crystal & symmetry & theory & formation energy [eV per atom] \\
\hline
N$_5$Nb$_3$TaTi & P3m1 & PET-OMat-S (machine-learned potential) & -1.24 \\